Compound & Space group & Theory & μ_0M_s [T] & DOS spin polarization at E$_{F}$ [%] \\
\hline
tetragonal Rh$_{3}$PdPt$_{12}$ & P4/mmm, No. 123 & r²SCAN & 0.38 & -8 \\
tetragonal BaSr$_{19}$ & P4/mmm, No. 123 & r²SCAN & 0.038 & -3 \\